Simulation summary

Calculations on Pd2CoTa (space group Amm2, no. 38) with r²SCAN yield an electric field gradient Vzz at Co of 2.97 ×10²¹ V/m², an asymmetry parameter of the electric field gradient at Co of 0.72, a magnitude of CQ(Co) of 30.1 MHz and a highest ν_NQR(Co) of 6.11 MHz.
Calculations on MnHgKBr5 (space group C2/c, no. 15) with r2SCAN+U+rVV10 yield an electric field gradient Vzz at K of 1.35 ×10²¹ V/m², an asymmetry parameter of the electric field gradient at K of 0.53, a magnitude of CQ(K) of 1.97 MHz, a highest ν_NQR(K) of 1.03 MHz, an electric field gradient Vzz at Mn of -1.13 ×10²¹ V/m² and an asymmetry parameter of the electric field gradient at Mn of 0.97.
With r2SCAN+rVV10, we obtain for PtCs2Br3Cl (space group Amm2, no. 38) an electric field gradient Vzz at Cs of -4.76 ×10²¹ V/m², an asymmetry parameter of the electric field gradient at Cs of 0.95, a magnitude of CQ(Cs) of 0.395 MHz, a highest ν_NQR(Cs) of 0.076 MHz, an electric field gradient Vzz at Cl of 19.2 ×10²¹ V/m² and an asymmetry parameter of the electric field gradient at Cl of 0.19.
Calculations on Sc4RhPdGa2 (space group R-3m) with r²SCAN yield an electric field gradient Vzz at Ga of 0.20 ×10²¹ V/m², an asymmetry parameter of the electric field gradient at Ga of 0.00, a magnitude of CQ(Ga) of 0.834 MHz and a highest ν_NQR(Ga) of 0.417 MHz.
With r²SCAN, we obtain for Mg8PdAu2 (space group C2/m) an electric field gradient Vzz at Pd of -2.04 ×10²¹ V/m², an asymmetry parameter of the electric field gradient at Pd of 0.45, a magnitude of CQ(Pd) of 32.5 MHz and a highest ν_NQR(Pd) of 9.40 MHz.
With r2SCAN+rVV10, we obtain for YSe2Cl2 (space group C2/m, no. 12) an electric field gradient Vzz at Y of 3.09 ×10²¹ V/m², an asymmetry parameter of the electric field gradient at Y of 0.65, an electric field gradient Vzz at Cl of 3.75 ×10²¹ V/m², an asymmetry parameter of the electric field gradient at Cl of 0.99, a magnitude of CQ(Cl) of 7.41 MHz and a highest ν_NQR(Cl) of 4.27 MHz.
Calculations on CuRh3Mg4 (space group I4/mmm, no. 139) with r²SCAN yield an electric field gradient Vzz at Mg of -0.39 ×10²¹ V/m², an asymmetry parameter of the electric field gradient at Mg of 0.31, a magnitude of CQ(Mg) of 1.86 MHz, a highest ν_NQR(Mg) of 0.547 MHz, an electric field gradient Vzz at Cu of -1.05 ×10²¹ V/m² and an asymmetry parameter of the electric field gradient at Cu of 0.00.
With r²SCAN, we obtain for Ni4Ge3Te (space group Pmm2, no. 25) an electric field gradient Vzz at Te of -3.07 ×10²¹ V/m² and an asymmetry parameter of the electric field gradient at Te of 0.06.
With r²SCAN, we obtain for BiZr4AsP2 (space group P-6m2, no. 187) an electric field gradient Vzz at Bi of -15.2 ×10²¹ V/m², an asymmetry parameter of the electric field gradient at Bi of 0.00, a magnitude of CQ(Bi) of 155 MHz, a highest ν_NQR(Bi) of 25.9 MHz, an electric field gradient Vzz at As of -1.74 ×10²¹ V/m² and an asymmetry parameter of the electric field gradient at As of 0.00.
With r²SCAN, we obtain for Fe6Ge2C (space group P4/mmm, no. 123) an electric field gradient Vzz at Ge of 1.76 ×10²¹ V/m², an asymmetry parameter of the electric field gradient at Ge of 0.00, a magnitude of CQ(Ge) of 8.35 MHz, a highest ν_NQR(Ge) of 1.39 MHz, an electric field gradient Vzz at C of -0.46 ×10²¹ V/m² and an asymmetry parameter of the electric field gradient at C of 0.00.
Calculations on Y5P4Se (space group Immm, no. 71) with r²SCAN yield an electric field gradient Vzz at Se of -2.85 ×10²¹ V/m² and an asymmetry parameter of the electric field gradient at Se of 0.11.
With r²SCAN, we obtain for Pd4MnSb (space group C2/m, no. 12) an electric field gradient Vzz at Mn of 1.23 ×10²¹ V/m², an asymmetry parameter of the electric field gradient at Mn of 0.22, a magnitude of CQ(Mn) of 9.79 MHz, a highest ν_NQR(Mn) of 2.91 MHz, an electric field gradient Vzz at Sb of 3.73 ×10²¹ V/m² and an asymmetry parameter of the electric field gradient at Sb of 0.39.
Calculations on NASICON-type Zr2Na4Ge3O12 with r²SCAN yield an electric field gradient Vzz at Zr of 4.12 ×10²¹ V/m², an asymmetry parameter of the electric field gradient at Zr of 0.00, a magnitude of CQ(Zr) of 17.5 MHz, a highest ν_NQR(Zr) of 5.26 MHz, an electric field gradient Vzz at Ge of 2.60 ×10²¹ V/m² and an asymmetry parameter of the electric field gradient at Ge of 0.64.
Calculations on Ba2Sr2PdAu2 (space group C2/m) with r²SCAN yield an electric field gradient Vzz at Ba of 5.05 ×10²¹ V/m², an asymmetry parameter of the electric field gradient at Ba of 0.08, a magnitude of CQ(Ba) of 28.8 MHz, a highest ν_NQR(Ba) of 14.4 MHz, an electric field gradient Vzz at Sr of -4.97 ×10²¹ V/m² and an asymmetry parameter of the electric field gradient at Sr of 0.32.
With r²SCAN, we obtain for Ga16Ru7Zr6 (space group Fm-3m, no. 225) an electric field gradient Vzz at Zr of 8.35 ×10²¹ V/m², an asymmetry parameter of the electric field gradient at Zr of 0.00, a magnitude of CQ(Zr) of 35.5 MHz and a highest ν_NQR(Zr) of 10.7 MHz.
Calculations on GaCo5Mn6 (space group Cmmm, no. 65) with r²SCAN yield an electric field gradient Vzz at Ga of 0.45 ×10²¹ V/m², an asymmetry parameter of the electric field gradient at Ga of 0.11, a magnitude of CQ(Ga) of 1.86 MHz and a highest ν_NQR(Ga) of 0.930 MHz.